First-principles data

rev-vdW-DF2 gives an ordered monolayer of the carboxylic acid C9H18O2 (R-COOH → RCOO* + ½ H2, R = octyl) on (111) face of bare copper (remark: not checked against measurements; a small difference, which magnifies errors) a ΔE per added molecule (3.64 → 4.55 molecules/nm², ΔE < 0 favorable) of -1.3 eV and a ΔE per added molecule (4.55 → 5.21 molecules/nm², ΔE < 0 favorable) of -0.9 eV.
optB88-vdW//r2SCAN+rVV10 predicts that an inhibitor layer of methanesulfonic acid (bound by MeSO3H + OH* → CH3SO3* + H2O) on amorphous HfO2 surface with an OH density of 6.7 nm⁻² (1.19 nm² of surface per supercell) (remark: r2SCAN+rVV10 missed its lab check on layers' densities and losses; one patch of a glass that a learned potential made) has a ΔE per molecule added, θ = 0 → 0.8 nm⁻² of -1.28 eV, a ΔE per molecule added, θ = 0.8 → 1.7 nm⁻² of -1.04 eV, a ΔE per molecule added, θ = 1.7 → 2.5 nm⁻² of -1.26 eV, a ΔE per molecule added, θ = 2.5 → 3.3 nm⁻² of -0.87 eV, a ΔE per molecule added, θ = 3.3 → 4.2 nm⁻² of -0.36 eV and a ΔE per molecule added, θ = 4.2 → 5 nm⁻² of 0.02 eV.
r2SCAN+rVV10 gives an inhibitor layer of HCOOH (bound by HCOOH + OH* → CHO2* + H2O) on amorphous Al2O3 with 7.2 OH per nm² (1.11 nm² cell) (remark: this method missed its lab check on layers' densities and losses; one patch of a glass that a learned potential made; sensitive to the site; the slab has a lower form) a ΔE per molecule added, θ = 0 → 0.9 nm⁻² of -0.70 eV, a ΔE per molecule added, θ = 0.9 → 1.8 nm⁻² of -0.77 eV, a ΔE per molecule added, θ = 1.8 → 2.7 nm⁻² of -0.08 eV, a ΔE per molecule added, θ = 2.7 → 3.6 nm⁻² of -0.38 eV, a ΔE per molecule added, θ = 3.6 → 4.5 nm⁻² of -0.07 eV and a ΔE per molecule added, θ = 4.5 → 5.4 nm⁻² of 0.41 eV.
rev-vdW-DF2//r2SCAN+rVV10 gives an inhibitor layer of hexanethiol (bound by HexSH → C6H13* + S* + ½ H2) on bare Mo(110) (1.54 nm² cell) (remark: r2SCAN+rVV10 missed its lab check on layers' densities and losses; the first product reacted further; this form may be reached only by further steps) a ΔE per molecule added, θ = 0 → 0.7 nm⁻² of -4.51 eV, a ΔE per molecule added, θ = 0.7 → 1.3 nm⁻² of -4.56 eV, a ΔE per molecule added, θ = 1.3 → 2 nm⁻² of -3.98 eV, a ΔE per molecule added, θ = 2 → 2.6 nm⁻² of -3.73 eV and a ΔE per molecule added, θ = 2.6 → 3.3 nm⁻² of -2.77 eV.